Simulation summary

Formula; Space group; Case; Functional; Remark; Result
Hg2Ge2AsP3; C2; temperature: 300, mass of: Hg, mass: 24.3; Boltzmann equation in r2SCAN, with Hg's mass set to 24.3; without scattering by electrons; "b-direction κ_ph at 300 K from the Peierls–Boltzmann equation at the r²SCAN level, with one element assigned a different atomic mass 6.41 W m⁻¹ K⁻¹; r²SCAN Boltzmann transport lattice thermal conductivity κ_lat along c at 300 K with an artificial mass for one element 7.01 W m⁻¹ K⁻¹"
ScPtZn; Cmcm; -; r²SCAN; -; compression modulus 133 GPa
orthorhombic InSiSb; Imm2, no. 44; -; TASK; -; calculated band gap E_g 0.4 eV
monoclinic ordered NiGe₀.₇₅Si₀.₂₅; P2₁/m, no. 11; (102̄) facet, no spin; r²SCAN; -; electron work function 5.0 eV